formula	space group	theory	result
C8H10CdClN5O2S2	P21	r²SCAN+rVV10	mean Bader charge (Cl) -0.72 e
BaCr2Nb2O11	C2	r²SCAN+U	distance to the next valence band of its spin 0.00 eV
Y2Ni2Pt5Zn	P4/mbm	DFT (r2SCAN)	electrons per atom (filled shells, Y 4d) 2.1; band centre from the Fermi level (filled shells, Y 4d) -3.31 eV; electrons per atom (filled shells, Ni 3d) 8.9; band centre from the Fermi level (filled shells, Ni 3d) -1.71 eV; electrons per atom (filled shells, Pt 5d) 9.1; band centre from the Fermi level (filled shells, Pt 5d) -3.42 eV
V4Mo2Ge3C3	C2/c	DFT (r2SCAN)	states at the Fermi level per eV per atom of its element (V 3d) 1.24; states at the Fermi level per eV per atom of its element (Mo 4d) 0.93; states at the Fermi level per eV per atom of its element (Ge 4s) 0.044; states at the Fermi level per eV per atom of its element (Ge 4p) 0.21; states at the Fermi level per eV per atom of its element (C 2p) 0.086
Tl4Y3UTe8	R-3m	r²SCAN+rVV10	formation energy -1.14 eV/atom
Li5CoF8	Cmmm	r²SCAN+SOC	r2SCAN gap with the coupling 2.66 eV
LaPaN2Te	I4mm	hybrid DFT (HSE06)	calculated least direct gap 2.04 eV; calculated band gap with spin-orbit coupling 1.74 eV; calculated least direct gap with spin-orbit coupling 1.74 eV
Ag2CoF4	Pbca	r²SCAN+U	formation energy -1.66 eV/atom
Sr4Ti3IrO12	P4/m	DFT (r2SCAN)	magnetic moment 0.00 μB/atom
Ba2Mg5Zn12	R-3m	DFT (r2SCAN)	mean Bader charge (Ba) 1.14 e; mean Bader charge (Mg) 1.41 e; mean Bader charge (Zn) -0.77 e
Na3NpF7	Cm	r²SCAN+U	calculated least direct gap 2.69 eV; calculated band gap with spin-orbit coupling 2.40 eV
Sc2Fe5ZnB2	P4/mbm	DFT (r2SCAN)	electrons per atom (filled shells, B 2p) 2.8; band centre from the Fermi level (filled shells, B 2p) -3.83 eV
Sr2AgSi	P21/m	DFT (r2SCAN)	reflectance (450 nm) 40 %; reflectance (550 nm) 46 %; reflectance (633 nm) 52 %; reflectance (650 nm) 53 %
barium zirconium selenide (BaZrSe3)	C2221	r²SCAN+rVV10	colour CIELAB (L*) 63; colour CIELAB (a*) -4; colour CIELAB (b*) -2; colour CIELAB (C*) 5
SrNb2Ir2	I4/mmm	DFT (r2SCAN)	mean Bader charge (Sr) 1.34 e; mean Bader charge (Nb) 1.16 e; mean Bader charge (Ir) -1.83 e
HfVO4	I41md	r²SCAN+U	magnetisation 0.17 T